When rutile TiO2 with 2 La_Ti and 2 Li_i per 8-f.u. cell (stress-free P1 phase, most stable arrangement tested, ideal rutile frame with a ≤ b, single-domain state at fixed strain and 0 K) is calculated with r²SCAN+rVV10 with PBEsol's Born charges and ε∞ (remark: this method missed its lab check; the rutile cell is partly reconstructed; another form of the cell is lower in this method; undoped rutile TiO2 comes out much too soft), the a-axis relative permittivity between −1 and +1 MV/cm is 23.2, the P_ind at 1 MV/cm along the less polarizable of +a and −a is 1.96 μC/cm2, the energy-storage density W at E = 1 MV/cm (E ∥ a, stiffer sense) is 0.98 J/cm³, the P_ind at 1 MV/cm along the more polarizable of +a and −a is 1.97 μC/cm2 and the a-axis stored energy density U at 1 MV/cm for the softer polarity is 0.98 J/cm³.

We ran LDA on perovskite PbTiO3 ((111) film at +2% biaxial strain, space group Cm, pseudocubic axes a ≤ b ≤ c, single domain at 0 K and fixed strain) (remark: the same calculation in r2SCAN+rVV10 missed its lab check; the cell is polar, so this may be a frozen ferroelectric's response) and found that its large-signal out-of-plane permittivity over ±1 MV/cm is 194, its polarisation response to a 1 MV/cm field normal to the film, in the less polarisable sense is 14.88 μC/cm2 and its energy stored per unit volume at a through-thickness field of 1 MV/cm of the stiffer polarity is 7.15 J/cm³.

We ran LDA on (La + W)-doped rutile TiO2 (16-f.u. cell, Ti sites substituted with 2 La and 1 W) (stress-free P1 phase, most stable arrangement tested, ideal rutile frame with a ≤ b, single-domain state at fixed strain and 0 K) (remark: the same calculation in r2SCAN+rVV10 missed its lab check; the rutile cell is partly reconstructed; the rutile cell can't hold a distortion that may lower it; the cell is polar, so this may be a frozen ferroelectric's response; undoped rutile TiO2 comes out much too soft) and found that its a-axis relative permittivity between −1 and +1 MV/cm is 53.4, its P_ind at 1 MV/cm along the less polarizable of +a and −a is 4.59 μC/cm2, its energy-storage density W at E = 1 MV/cm (E ∥ a, stiffer sense) is 2.27 J/cm³, its P_ind at 1 MV/cm along the more polarizable of +a and −a is 4.68 μC/cm2 and its a-axis stored energy density U at 1 MV/cm for the softer polarity is 2.35 J/cm³.